First-principles data

cadmium metagermanate (space group R$\bar{3}$), fixed ZnGeO$_{3}$ cell
functional: r²SCAN+D3(BJ)-ATM
wavenumber of the lowest-lying optical phonon at the Brillouin zone centre (negative if imaginary): 136.3 cm-1
ε$_{∞}$ (isotropic average): 3.950
n$_{∞}$ (orientational average): 1.987
Δn (n$_{e}$ − n$_{o}$): -0.040

β-cristobalite silica (space group I$\bar{4}$2d), [110]–[001] shear strain: +4.5%
functional: PET-OMat-S+D3(BJ) (machine-learned potential)
wavenumber of the lowest-lying optical phonon at the Brillouin zone centre (negative if imaginary): 140.0 cm-1

Al$_{4}$GeHfO$_{10}$ (space group Amm2), at p = 5 GPa
functional: PET-MAD-S 1.6 (machine-learned potential)
wavenumber of the lowest-lying optical phonon at the Brillouin zone centre (negative if imaginary): 126.1 cm-1

Ta-In compound Ta$_{7}$In (space group Fm$\bar{3}$m)
functional: PET-MAD-S 1.6 (machine-learned potential)
wavenumber of the lowest-lying optical phonon at the Brillouin zone centre (negative if imaginary): 68.17 cm-1

RbK2H2F (space group I4/mmm)
functional: r2SCAN
wavenumber of the lowest-lying optical phonon at the Brillouin zone centre (negative if imaginary): 59.18 cm-1
ε$_{∞}$ (isotropic average): 2.392
n$_{∞}$ (orientational average): 1.546
Δn (n$_{e}$ − n$_{o}$): 0.003

YSbSe$_{4}$ (space group P$\bar{1}$), at p = 0.5 GPa
functional: HSE06+D3(BJ)
wavenumber of the lowest-lying optical phonon at the Brillouin zone centre (negative if imaginary): 49.59 cm-1

Ga$_{4}$N$_{2}$PAs (space group I$\bar{4}$)
functional: PBEsol
wavenumber of the lowest-lying optical phonon at the Brillouin zone centre (negative if imaginary): 111.2 cm-1
direction-averaged lattice contribution to the thermal conductivity at 300 K: 37.53 W m⁻¹ K⁻¹
phonon thermal conductivity κ$_{ph}$ in the plane normal to c at 300 K: 38.80 W m⁻¹ K⁻¹
κ$_{L}$,c(300 K): 35.01 W m⁻¹ K⁻¹
mean phonon thermal conductivity κ$_{ph}$ at 300 K, excluding phonon-isotope scattering: 38.79 W m⁻¹ K⁻¹

ScTi2N3 (space group P-3m1)
functional: PBEsol
wavenumber of the lowest-lying optical phonon at the Brillouin zone centre (negative if imaginary): 194.3 cm-1
ab-plane electron-phonon resistivity at 300 K: 19.12 μΩ·cm
c-axis electron-phonon resistivity at 300 K: 26.95 μΩ·cm
dimensionless electron–phonon coupling λ$_{el}$-ph: 0.516
300 K electron mean free path: 5.654 nm

barium scandium oxide (Ba$_{3}$Sc$_{4}$O$_{9}$) (space group R3), fixed Ba$_{3}$Lu$_{4}$O$_{9}$ cell
functional: PBEsol
wavenumber of the lowest-lying optical phonon at the Brillouin zone centre (negative if imaginary): 31.13 cm-1
ε$_{∞}$ (isotropic average): 4.656
n$_{∞}$ (orientational average): 2.158
Δn (n$_{e}$ − n$_{o}$): 0.062

In4TeSe2S (space group Pm)
functional: MACE-MPA-0+D3(BJ) (machine-learned potential)
wavenumber of the lowest-lying optical phonon at the Brillouin zone centre (negative if imaginary): 39.64 cm-1

hafnium titanium sulfide (HfTi$_{2}$S$_{6}$) (space group P$\bar{3}$1m), -0.5% (0001) biaxial strain
functional: vdW-DF-cx
wavenumber of the lowest-lying optical phonon at the Brillouin zone centre (negative if imaginary): 72.23 cm-1

HgCdSeTe (space group Pm), +1.6% [001] uniaxial strain, lateral dimensions fixed
functional: r2SCAN
wavenumber of the lowest-lying optical phonon at the Brillouin zone centre (negative if imaginary): 20.02 cm-1

In$_{6}$NP$_{4}$As (space group P3m1), at p = 2 GPa
functional: PET-OMat-S (machine-learned potential)
wavenumber of the lowest-lying optical phonon at the Brillouin zone centre (negative if imaginary): 28.88 cm-1

WAs2 (space group C2/m), +2.4% biaxial strain in the (010) plane, other dimensions held
functional: r2SCAN
wavenumber of the lowest-lying optical phonon at the Brillouin zone centre (negative if imaginary): 112.6 cm-1

A15 IrNb$_{3}$
functional: PBEsol
wavenumber of the lowest-lying optical phonon at the Brillouin zone centre (negative if imaginary): 109.3 cm-1

Ba-Ag-Bi compound BaAgBi (space group P6$_{3}$/mmc)
functional: LDA
wavenumber of the lowest-lying optical phonon at the Brillouin zone centre (negative if imaginary): 23.16 cm-1